| crystal | symmetry | case | method | remark | static permittivity |
|---|---|---|---|---|---|
| Ge1 O4 Sr2 | Ama2 | - | r2SCAN meta-GGA | - | 12.7 |
| In1 Li1 S2 | P3m1 | - | DFT (PBEsol) | - | 14.7 |
| Al3 As4 In1 | Pmm2 | - | r2SCAN+D3(BJ)-ATM | - | 11.1 |
| SrZnC2O6 | R-3 | +0.75% biaxial strain in the (10-10) plane | r2SCAN meta-GGA | - | 11.3 |
| LN-type ZnSnO<sub>3</sub> | - | +3% biaxial strain in the (11-20) plane | DFT (PBEsol) | doubtful | 18.7 |
| pyrite-type SiN<sub>2</sub> | - | - | DFT (PBEsol) | - | 11.1 |
| As1 Ir2 Sb1 Se2 | P2<sub>1</sub> | -2.25% uniaxial strain along [001], other dimensions held | r2SCAN meta-GGA | - | 19.6 |
| Ga2 S5 Te1 | P1 | - | DFT (PBEsol) | - | 13.3 |
| Nb1 O6 Sc1 Sr2 | C2/m | +2.4% shear strain between [001] and [010] | DFT (PBEsol) | - | 43.0 |
| RbCdF2Br | P4mm | - | r2SCAN+D4 | - | 5.1 |
| BaSr2As2 | P-3m1 | - | DFT-LDA | - | 16.7 |
| Se3 Sn2 Te1 Zn2 | C2 | - | r2SCAN meta-GGA | doubtful: it relaxed to a cell whose proportions differ from the given one's by over 8% | 17.8 |